DFT results

* low-density a-InGaZnO4 (5.24 g/cm³) with interstitial H, O-site average, local bonding environment 2 In/1 Ga/1 Zn: r²SCAN (remark: a learned potential made the glass; not checked against measurements) energy relative to the mean O site, charge state +1 0.14 eV